First-principles data

r2SCAN meta-GGA predicts that ZnMoN2 in P63mc has an energy of formation of -0.41 eV/atom.
r2SCAN meta-GGA predicts that YRu2Si2 in I4/mmm (no spin) has an energy of formation of -0.97 eV/atom.
r2SCAN+U+rVV10 predicts that CuTiF6 in P-1, No. 2 has an energy of formation of -2.95 eV/atom.
r2SCAN meta-GGA gives Hf2TiC3 in P-3m1 an energy of formation of -1.01 eV/atom.
DFT (PBEsol) gives Y3Ni3Ga8 in Immm, No. 71 an energy of formation of -0.64 eV/atom.
r2SCAN+rVV10 gives Rb3SeF in Pm-3m, No. 221 an energy of formation of -1.93 eV/atom.
r2SCAN+rVV10 gives NaAl(SO4)2 in C2/m, No. 12 an energy of formation of -2.06 eV/atom.
r2SCAN meta-GGA gives rock-salt ZrB in Fm-3m an energy of formation of -0.44 eV/atom.
r2SCAN meta-GGA gives Sr3Ir2O7 in P2/c, No. 13 an energy of formation of -2.02 eV/atom.
r2SCAN meta-GGA gives Ca10(PO4)6Se in P-3, No. 147 an energy of formation of -3.12 eV/atom.
r2SCAN meta-GGA gives Li2Mn3O7 in P-1 an energy of formation of -2.13 eV/atom.
rev-vdW-DF2 predicts that ZrTe5 in Cmcm, No. 63 has an energy of formation of -0.48 eV/atom.
r2SCAN meta-GGA gives Ca2NiOsO6 in P21/c an energy of formation of -2.09 eV/atom.
r2SCAN meta-GGA predicts that As2S5 in Fdd2, No. 43 has an energy of formation of -0.07 eV/atom. Measurements on As2S5 (phase not stated) find a formation enthalpy of -146 kJ/mol (298 K).
r2SCAN meta-GGA gives LiSi3P3 in Pmc2_1, No. 26 an energy of formation of -0.28 eV/atom.
r2SCAN meta-GGA gives Rh6Pb2B in Fm-3m, No. 225 an energy of formation of -0.20 eV/atom.